Computed values

r2SCAN meta-GGA predicts that Ba6InSn2 in Immm, no. 71 has a total spin moment (SOC included) of 2.26 μB per formula unit.
r2SCAN meta-GGA gives La2YTaO7 in Cmcm, no. 63 a ΔH_f of -3.6 eV/atom.
r2SCAN meta-GGA gives CoNiIrGa in F-43m, no. 216 (remark: metallic, and in good metals electrons carry most of the heat) a bulk/shear modulus ratio of 4.06, a speed of longitudinal sound waves of 4.72 km/s, a shear-wave speed c_s of 2.03 km/s, an average sound speed v_avg of 2.30 km/s, a Debye temperature of 295 K and a minimum lattice thermal conductivity κ_min of 0.91 W/m·K.
r2SCAN meta-GGA predicts that YNi6Si4 in P-6m2, no. 187 has a bare Drude plasma energy of 3.49 eV, a smallest principal Drude plasma energy ħω_p of 3.10 eV, a solar absorptance of an opaque sample of 46 %, a T_vis of a 10 nm film of 28 % and an average interband contribution to Im(ε) in the 800–2500 nm range of 33.